DFT results

Formula & Space group & Functional & Remark & Conduction-band effective mass [m₀] \\
\hline
Li₆AsBi & No. 187 & GGA-PBEsol & doubtful: the gap is so narrow that the bands may be inverted & 0.28 \\